Simulation summary

W4S5Se3 in P3m1, -2% biaxial strain in the (0001) plane by PBE+D3(BJ) => direction-averaged hole mass m_h (harmonic mean) 1.048 m_e, strain energy E_s 13.49 meV atom⁻¹, avg. in-plane stress (+ = tension) -5.959 GPa